DFT results

AlOCl [Pca21] by r²SCAN+D4 -> net spin moment 0.00 μB per atom
NiCoF6 [C2/c] by r²SCAN+U -> net spin moment 0.38 μB per atom
Ca6PtCd3 [Immm] by r2SCAN -> net spin moment 0.00 μB per atom
LiBe(CO3)F [P31c] by HSE06 -> net spin moment 0.00 μB per atom
MnCrS2 [R3m] by r2SCAN (remark: the magnetic order is undecided) -> net spin moment 0.38 μB per atom
TiMo [Fd-3m] by r2SCAN -> net spin moment 0.51 μB per atom
KAuSe2 [P4/mbm] by PBE -> net spin moment 0.00 μB per atom
Ni7O8 [Pmmm] by r²SCAN+U -> net spin moment 0.00 μB per atom
LiScAs [P63/mmc] by r2SCAN -> net spin moment 0.00 μB per atom
La2LuAlO6 [C2/m] by r2SCAN -> net spin moment 0.00 μB per atom
Ca2Zn2TiN4 [R-3m] by r2SCAN -> net spin moment 0.00 μB per atom
K2Na3Mn2I9 [R3] by r2SCAN -> net spin moment 0.00 μB per atom
KLiSe [P4/nmm] by HSE06 -> net spin moment 0.00 μB per atom
Nd3Mg [Fm-3m] by PBE (remark: 4f moments left out) -> net spin moment 0.00 μB per atom
Ag5Hg2Cl9 [P-1] by r2SCAN -> net spin moment 0.00 μB per atom
YCo2Ni3Si3 [Cmcm] by r2SCAN -> net spin moment 0.00 μB per atom
PbMg2I6 [R-3] by vdW-DF-cx -> net spin moment 0.00 μB per atom
SrPa2O6 [Fddd] by r2SCAN -> net spin moment 0.00 μB per atom
La2Pt3Ge [P63/mmc] by r2SCAN -> net spin moment 0.00 μB per atom
LaAg3(PO4)3 [Fm-3c] by r2SCAN -> net spin moment 0.00 μB per atom
Ba2CaUO6 [P21/c] by PBE -> net spin moment 0.00 μB per atom
RbLa3O5 [R3m] by r2SCAN -> net spin moment 0.00 μB per atom
Q-phase NaNbO3 by r2SCAN -> net spin moment 0.00 μB per atom
NaCu(CN)2 [C2/m] by r2SCAN -> net spin moment 0.00 μB per atom